Calculated properties

r2SCAN+rVV10 predicts that halite-type GaN with scandium replacing 37.5% of the host cations (σ = 0, single SQS configuration, Ga$_{30}$Sc$_{18}$N$_{48}$) has a volume/cation of 20.26 Å3.
r2SCAN+rVV10 predicts that wurtzite AlN with a Sc cation site fraction of 50% and every dopant column along c fully occupied (no applied stress, Al$_{24}$Sc$_{24}$N$_{48}$ supercell, polarity inversion in 48 f.u. via the lowest-energy unconstrained route found) has a volume per cation site (TS) of 23.35 Å3, a c/a ratio in the transition-state geometry of 1.306 and a calculated bandgap energy (at the transition state) of 1.49 eV.
r2SCAN+rVV10 predicts that (Mg, Zr)-codoped w-AlN with Mg on 12.5% and Zr on 12.5% of cation sites (zero pressure, single Al$_{36}$Mg$_{6}$Zr$_{6}$N$_{48}$ SQS realization, lowest switching path found with all atoms free to move independently, 48 f.u.) has a volume per cation site (TS) of 22.76 Å3, a c/a ratio in the transition-state geometry of 1.573 and a calculated bandgap energy (at the transition state) of 2.54 eV.
r2SCAN+rVV10 gives polar orthorhombic (Pca21) ZrO2 with Gd on 6.25% of the cation sites and F on 3.12% of the anion sites (stress-free, one quasi-random Zr30Gd2O62F2 cell) a volume/cation of 34.42 Å3 and an average polar anion displacement relative to the fluorite structure of 0.279 angstrom.
r2SCAN+rVV10 predicts that wurtzite GaN with a Sc cation site fraction of 50% and every dopant column along c fully occupied (zero stress, Ga$_{24}$Sc$_{24}$N$_{48}$ supercell, homogeneous polarization switching via the layered hexagonal phase) has a volume per cation site (TS) of 24.17 Å3, a c/a ratio in the transition-state geometry of 1.281 and a calculated bandgap energy (at the transition state) of 1.75 eV.
r2SCAN+rVV10 predicts that (Zn, Si)-codoped w-AlN with Zn on 8.33% and Si on 8.33% of cation sites ((0001) film, in-plane biaxial strain +2%, a single quasi-random Al$_{40}$Zn$_{4}$Si$_{4}$N$_{48}$ configuration) has a volume/cation of 21.35 Å3, a c/a axial ratio of 1.558, a mean u parameter of 0.3861 and an in-plane film stress, averaged over the two in-plane directions (tensile > 0) of 8.7 GPa.
r2SCAN+rVV10 gives Sc,Nb-codoped polar orthorhombic ZrO$_{2}$ (Pca2₁) with 12.5% Sc and 12.5% Nb on the cation sites (σ = 0, single SQS configuration, Zr$_{24}$Sc$_{4}$Nb$_{4}$O$_{64}$) a volume/cation of 33.36 Å3 and an average polar anion displacement relative to the fluorite structure of 0.286 angstrom.
r2SCAN+rVV10 gives yttrium-doped wurtzite GaN (16.7% of cation sites) ((0001) film, in-plane biaxial strain 0%, a single quasi-random Ga$_{40}$Y$_{8}$N$_{48}$ configuration) a volume/cation of 24.51 Å3, a c/a axial ratio of 1.597, a mean u parameter of 0.3821 and an in-plane film stress, averaged over the two in-plane directions (tensile > 0) of 0.0 GPa.
r2SCAN+rVV10 gives the polar Pca2₁ phase of Hf$_{0.5}$Zr$_{0.5}$O$_{2}$ with 3.12 cat.% Te (0 GPa, one Zr$_{16}$Hf$_{15}$TeO$_{64}$ quasirandom supercell, spatially uniform +P to −P switching, tetragonal pathway) a volume per cation site (TS) of 33.83 Å3 and a calculated bandgap energy (at the transition state) of 3.90 eV.
r2SCAN+rVV10 gives vacancy-compensated Fe-doped Pca2₁ ZrO$_{2}$, Fe on 18.8% of cation sites and vacancies on 4.69% of O sites (σ = 0, single SQS configuration, Zr$_{26}$Fe$_{6}$O$_{61}$) a volume/cation of 33.38 Å3, an average polar anion displacement relative to the fluorite structure of 0.246 angstrom and a total spin magnetic moment per cell, from a ferromagnetic starting configuration of 30 Bohr magnetons.
r2SCAN+rVV10 gives Zn-doped tetragonal (P42/nmc) Hf$_{0.5}$Zr$_{0.5}$O$_{2}$ with Zn on 3.12% of cation sites and compensating vacancies on 1.56% of O sites (lattice-matched to the polar phase's (001) plane under -2% biaxial strain, own minimum-energy orientation, cation disorder from a single Zr$_{16}$Hf$_{15}$ZnO$_{63}$ SQS) a volume/cation of 33.01 Å3 and an in-plane film stress, averaged over the two in-plane directions (tensile > 0) of -3.5 GPa.
r2SCAN+rVV10 predicts that polar o-Hf$_{0.5}$Zr$_{0.5}$O$_{2}$ co-doped with cation-site La (12.5%) and anion-site F (6.25%) (σ = 0, single SQS configuration, Hf$_{14}$Zr$_{14}$La$_{4}$O$_{60}$F$_{4}$) has a volume/cation of 35.27 Å3 and an average polar anion displacement relative to the fluorite structure of 0.254 angstrom.